Simulation summary

GGA-PBEsol gives the band of the symmetric B-H stretch of BH2 bonded to two Si (one mode per cell) at the reacting site after the step BH3(g) → BH2* + H* (at neighbouring atoms of two dimers in one row (bare Si and bare Si)) on otherwise H-terminated Si(001)-2×1 (cell covering 2.4 square nanometres) (remark: not checked against measurements; the product may have lower forms; rough, from few k-points) an infrared intensity (per cell, summed over both in-plane directions) of 140 km/mol. GGA-PBEsol gives the band of the Hf-O stretch of OH bonded to Hf (mixed with the motion of the slab's own bonds; Hf-O stretch of O bonded to Hf and Si; 2 modes per cell) at the reacting site after the step O-HfI3* + H2O → O-HfI2(OH)* + HI (earlier: HfI4 binds at O-H and loses I as HI) on α-cristobalite SiO2(101) surface with 4.9 single silanol groups per nm² (cell covering 1.6 square nanometres) (remark: not checked against measurements; the product may have lower forms; less sure, as it couples to atoms that were held; rough, from few k-points) an infrared intensity (per cell, summed over both in-plane directions) of 150 km/mol. r2SCAN+rVV10 gives the band of the bend of CH bonded to two C and Hf (mixed with the C-C stretch of CH bonded to two C and Hf; the highest in wavenumber of 6 such; 4 modes per cell) at the reacting site after the step O-H* + HfCp2Cl2 → O-Hf(C5H5)2Cl* + HCl on hydroxylated (-111) face of monoclinic-phase HfO2 with singly coordinated OH at 2.3 nm⁻² and bridging OH at 2.3 nm⁻² (cell covering 1.3 square nanometres) (remark: not checked against measurements; the product may have lower forms) an infrared intensity (per cell, field normal to the surface) of 2.4 km/mol. r2SCAN+rVV10 gives the band of the bend of CH bonded to two C and Co (the 2nd highest in wavenumber of 6 such; one mode per cell) at the reacting site after the step CoCp(CO)2 → Co(C5H5)(CO)* + CO* on clean Rh(111) surface (cell covering 1.0 square nanometres) (remark: not checked against measurements; the product may have lower forms) an infrared intensity (per cell, field normal to the surface) of 0.0 km/mol. rev-vdW-DF2 predicts that the band of the wag of NH2 bonded to Hf and Si (mixed with the twist of NH2 bonded to Hf and Si; the higher in wavenumber of 2 such; one mode per cell) at the reacting site before the step N-H* + N-Hf(NH2)3* → (N)2Hf(NH2)2* + NH3 (earlier: HfCl4 binds at N-H and loses Cl as HCl, then NH3 replaces the grafted group's Cl with NH2, releasing HCl (three times)) on β-Si3N4(0001) surface terminated with 6.0 NH2 and 6.0 NH per nm² (cell covering 1.5 square nanometres) (remark: not checked against measurements) has an infrared intensity (per cell, field normal to the surface) of 16 km/mol. rev-vdW-DF2 predicts that the band of the Al-O stretch of O bonded to two Al and Hf (mixed with the bend of CH bonded to two C; one mode per cell) at the reacting site after the step O-H* + Hf(MeCp)2Me(OMe) → O-Hf(MeCp)2(OMe)* + CH4 on (0001)-oriented α-Al2O3 with a hydroxylated surface (15.3 bridging OH sites/nm²) (cell covering 1.4 square nanometres) (remark: not checked against measurements; the product may have lower forms) has an infrared intensity (per cell, field normal to the surface) of 44 km/mol. GGA-PBEsol predicts that the band of the Al-O stretch of O bonded to Al and two Zn (one mode per cell) at the reacting site after the step O-H* + O-AlCl2* → (O)2AlCl* + HCl (earlier: AlCl3 monomer binds at O-H and loses Cl as HCl) on amorphous InGaZnO4 with 6.9 OH/nm² (cell covering 1.2 square nanometres) (remark: not checked against measurements; one small patch, and a learned potential made the glass; other bonds also changed, which the equation doesn't show; the product may have lower forms; rough, from few k-points) has an infrared intensity (per cell, summed over both in-plane directions) of 290 km/mol. rev-vdW-DF2 gives the band of the Si-H stretch of SiH2 bonded to C and Ge (2 modes per cell) at the reacting site after the step SiH3CH3(g) → SiH2CH3* + H* (at the two atoms of one dimer (bare Ge and bare Ge)) on adsorbate-free Ge(001)-(2x1) (cell covering 2.6 square nanometres) (remark: not checked against measurements; the product may have lower forms) an infrared intensity (per cell, field normal to the surface) of 27 km/mol. rev-vdW-DF2 predicts that the band of the bend of CH bonded to two C and Mo (the lower in wavenumber of 2 such; one mode per cell) at the reacting site before the step C5H5* + H* → CpH (earlier: CpH dissociates at a bond to H) on clean Mo(110) surface (cell covering 1.1 square nanometres) (remark: not checked against measurements) has an infrared intensity (per cell, field normal to the surface) of 6.7 km/mol. r2SCAN+rVV10 gives the band of the antisymmetric N-C stretch of CH3 bonded to N (mixed with the rock of CH3 bonded to N; the 2nd highest in wavenumber of 3 such; one mode per cell) at the reacting site after the step Ti(NMe2)4 → Ti(NMe2)3* + NMe2* on clean Ru(0001) surface (cell covering 1.0 square nanometres) (remark: not checked against measurements; the product may have lower forms) an infrared intensity (per cell, field normal to the surface) of 0.4 km/mol. rev-vdW-DF2 predicts that the band of the bend of NH bonded to three Ga (the higher in wavenumber of 2 such; one mode per cell) at the reacting site before the step N-H* + HfCl4 → N-HfCl3* + HCl on (10-10) surface of GaN with one NH2 group bonded to each outermost gallium and one hydrogen atom to each outermost nitrogen (cell covering 1.0 square nanometres) (remark: not checked against measurements) has an infrared intensity (per cell, field normal to the surface) of 0.0 km/mol. rev-vdW-DF2 gives the band of the Co-C stretch of CH bonded to two C and Co (mixed with the motion of the slab's own bonds; one mode per cell) at the reacting site after the step aniline → NHPh* + H* (aniline dissociates at a bond to H) on clean Co(0001) surface (cell covering 0.8 square nanometres) (remark: not checked against measurements; the product may have lower forms) an infrared intensity (per cell, field normal to the surface) of 0.3 km/mol. r2SCAN+rVV10 predicts that the band of the symmetric C-H stretch of CH3 bonded to N (one mode per cell) at the reacting site after the step SiMe3(NMe2) → SiMe3* + NMe2* on W(110), with half a layer of O in threefold hollows (2×1) (1.1 nm² cell) (remark: not checked against measurements; the product may have lower forms) has an infrared intensity (per cell, field normal to the surface) of 5.0 km/mol.